Calculated properties

- rutile TiO<sub>2</sub> with 2 Al_Ti and 1 V_O per 8-f.u. cell, film orientation: (110), biaxial strain: 0%, space group: Cm, configuration: lowest in energy found: r²SCAN+rVV10 (remark: not checked against measurements) effective coordination number of Ti 5.4, largest displacement of Ti from its ideal site 0.44 Å, largest displacement of O from its ideal site 0.28 Å
- ZrO<sub>2</sub>:Ti (Pca2₁, Ti on 6.25% of cation sites), epitaxially strained to the (001) plane of the polar phase at -2% biaxial strain, in its own lowest-energy orientation, single Zr<sub>30</sub>Ti<sub>2</sub>O<sub>64</sub> SQS: r²SCAN+rVV10 effective coordination number of Ti 5.6, mean bond length of Ti 2.001 Å, effective coordination number of Zr 6.7, mean bond length of Zr 2.143 Å, effective coordination number of O 3.3, mean bond length of O 2.130 Å
- (Sc + F)-doped rutile TiO<sub>2</sub> (8-f.u. cell, 2 Ti replaced with Sc, 2 O replaced with F), lowest-energy configuration found, zero stress, space group P1: r²SCAN+rVV10 (remark: not checked against measurements) effective coordination number of Ti 5.5, largest displacement of Ti from its ideal site 0.25 Å, largest displacement of O from its ideal site 0.15 Å, largest displacement of F from its ideal site 0.10 Å
- perovskite-structured SrTiO<sub>3</sub>, epitaxial (111) film, 0% in-plane biaxial strain, R3c symmetry: r²SCAN+rVV10 (remark: not checked against measurements; its symmetry isn't settled) effective coordination number of Ti 5.9, largest displacement of Ti from its ideal site 0.06 Å, largest displacement of O from its ideal site 0.11 Å
- non-polar orthorhombic (Pbcn) HfO2 with Ti on 6.25% of the cation sites, clamped to the polar phase's (001) plane at -3% biaxial strain, in its own lowest orientation, one quasi-random Hf30Ti2O64 cell: r²SCAN+rVV10 effective coordination number of Ti 5.6, mean bond length of Ti 1.954 Å, effective coordination number of Hf 5.8, mean bond length of Hf 2.068 Å, effective coordination number of O 2.9, mean bond length of O 2.059 Å
- titanium-doped Hf<sub>0.5</sub>Zr<sub>0.5</sub>O<sub>2</sub>, orthorhombic, space group Pbcn (No. 60), 6.25% cation-site doping, epitaxially strained to the (001) plane of the polar phase at -2% biaxial strain, in its own lowest-energy orientation, single Hf<sub>15</sub>Zr<sub>15</sub>Ti<sub>2</sub>O<sub>64</sub> SQS: r²SCAN+rVV10 effective coordination number of Ti 5.6, mean bond length of Ti 1.961 Å, effective coordination number of Hf 5.8, mean bond length of Hf 2.074 Å, effective coordination number of Zr 5.8, mean bond length of Zr 2.090 Å
- perovskite-phase SrTiO<sub>3</sub> with 1 nitrogen and 1 fluorine co-substituted for oxygen in every 4 formula units, most stable configuration found, stress-free, Pm symmetry: r²SCAN+rVV10 (remark: not checked against measurements; functionals give different space groups) effective coordination number of Ti 5.6, largest displacement of Ti from its ideal site 0.20 Å, largest displacement of O from its ideal site 0.26 Å, largest displacement of N from its ideal site 0.23 Å, largest displacement of F from its ideal site 0.28 Å
- Ti-doped tetragonal ZrO<sub>2</sub> (P42/nmc) with 37.5% of the cation sites substituted, fully relaxed, single Zr<sub>20</sub>Ti<sub>12</sub>O<sub>64</sub> SQS: r²SCAN+rVV10 (remark: the tetragonal cell is distorted, and is tetragonal only on average) effective coordination number of Ti 5.1, mean bond length of Ti 1.935 Å, effective coordination number of Zr 6.4, mean bond length of Zr 2.129 Å, effective coordination number of O 2.8, mean bond length of O 2.041 Å
- perovskite-structured SrTiO<sub>3</sub>, (110)-oriented film, in-plane lattice parameters fixed to those of BaSnO<sub>3</sub>, space group Cc (No. 9): r²SCAN+rVV10 (remark: not checked against measurements) effective coordination number of Ti 4.6, largest displacement of Ti from its ideal site 0.26 Å, largest displacement of O from its ideal site 0.18 Å
- rutile TiO2 with 1 Al for Ti and 1 interstitial H in 8 formula units, lowest arrangement found, (101) film clamped to the lattice of RuO2, space group P1: r²SCAN+rVV10 (remark: not checked against measurements; for one orientation of the dopants) effective coordination number of Ti 5.8, largest displacement of Ti from its ideal site 0.21 Å, largest displacement of O from its ideal site 0.25 Å, mean bond length of H 0.985 Å, shortest bond of H 0.985 Å, effective coordination number of H 1
- rutile TiO<sub>2</sub> with 2 Al_Ti and 1 V_O per 16-f.u. cell, lowest-energy config. found, (101) film, ε<sub>biaxial</sub> = +1%, SG P1: r²SCAN+rVV10 (remark: not checked against measurements; the rutile cell can't hold a distortion that may lower it; for one orientation of the dopants) effective coordination number of Ti 5.5, largest displacement of Ti from its ideal site 0.39 Å, largest displacement of O from its ideal site 0.17 Å
- TiO<sub>2</sub>:La (rutile, 4 La_Ti + 2 V_O in 8 f.u.), lowest arrangement found, stress-free, space group Cc: r²SCAN+rVV10 (remark: not checked against measurements; the rutile cell is probably only metastable; the rutile cell is partly reconstructed) effective coordination number of Ti 4.7, largest displacement of Ti from its ideal site 0.52 Å, largest displacement of O from its ideal site 0.91 Å
- Sr<sub>3</sub>Ti<sub>2</sub>O<sub>7</sub> in the Ruddlesden-Popper structure, (001) film at +2% biaxial strain, space group Fmm2: r²SCAN+rVV10 (remark: not checked against measurements; functionals give different space groups) effective coordination number of Ti 5.8, largest displacement of Ti from its ideal site 0.11 Å, largest displacement of O from its ideal site 0.05 Å
- anatase TiO2 with 7 Sn for Ti in 8 formula units, one quasi-random cell, stress-free, space group P-42m: r²SCAN+rVV10 (remark: not checked against measurements) effective coordination number of Ti 6, largest displacement of Ti from its ideal site 0.00 Å, largest displacement of O from its ideal site 0.12 Å